Q: What does r2SCAN give for tetragonal AlTi4N5 in P4/nmm, #129?
A: The net transport spin polarization along the majority-spin direction is 0.0 %, the minimum plasma frequency over all directions is 0.81 eV, the ħω_p (largest principal component) is 6.98 eV, the product of bulk resistivity and electron mean free path is 9.9 10⁻¹⁶ Ω m², the resistivity × electron MFP, best axis is 6.7 10⁻¹⁶ Ω m² and the ρλ figure of merit along the least favorable axis is 200.4 10⁻¹⁶ Ω m².

Task: estimate the r2SCAN result for Lu(OH)3 in P63/m.
Answer: formation energy per atom -2.07 eV/atom